HSE06 on r2SCAN+rVV10 geometries run on a free-standing (110) film of 5 cation layers cut from polar orthorhombic (Pca21) ZrO2, polar axis c, bare (remark: this method missed its lab check; the k-mesh can miss a band edge) finished: bulk-based ionization potential (IP) of the surface with higher E_vac = 6.91 eV, IP (bulk VBM, lower-vacuum-level side) = 6.78 eV
HSE06 on r2SCAN+rVV10 geometries run on 6-cation-layer unsupported (101) slab of polar Pmn2_1 HfO₂, indexed on a 3.4 × 5.1 × 3.8 Å cell, 1×2 cell, with 1 × (O²⁻ added on the positive face and O²⁻ taken off on the negative face) per 52 Å² cell (remark: not checked against measurements; it may have no barrier to the lower form; only metastable; the k-mesh can miss a band edge) finished: ionization energy at the positive polar face = 8.58 eV, IE of the P⁻ face = 7.94 eV, E_vac − E_CBM at the positive polar face = 3.96 eV, EA (negative polar face) = 3.32 eV, calculated E_g (counting any surface states) = 4.62 eV